Computed values

Within rev-vdW-DF2//r2SCAN+rVV10, the reaction Al* + 3 F* + TMEDA(g) → Al vacancy + AlF3(TMEDA)(g) (TMEDA = tetramethylethylenediamine) at a top Al atom (originally bonded to 3 F and 3 O) on fluorinated α-Al2O3(0001), with 10.2 F per nm² (in a rebuilt form of the surface, 1.37 nm² cell) (remark: not checked against measurements; the starting site has a lower form; the surface has many rebuilt forms, and lower ones may exist) is found to have an overall energy of reaction per atom etched of 2.03 eV.

The reaction Al* + 3 F* + Sn(acac)2(g) → Al vacancy + AlF2(acac)(g) + SnF(acac)(g) at a top Al atom (originally bonded to 5 F) on amorphous AlF3 (1.39 nm² cell) was studied in HSE06-D3(BJ)//r2SCAN+rVV10 (remark: r2SCAN+rVV10 missed its lab check on which materials etch; one site of one small amorphous model), where its overall energy of reaction per atom etched equals 2.51 eV.

The etch reaction ZrF4(s) + 2 CO(g) → ZrF4(CO)2(g) of bulk ZrF4 crystal (C2/c) was studied in r2SCAN+rVV10, where its overall energy of reaction per atom etched equals 1.97 eV.